Simulation summary

* trigonal BeCd2Te3 (space group No. 156): PBE+D3 calculated band gap 1.16 eV
* Pt2Al3 (space group P-3m1): SevenNet-0 (machine-learned potential) volume 16.3 Å³ per atom